First-principles data

NaSrSb in P-62m by r2SCAN+rVV10 → calculated band-gap energy 1.41 eV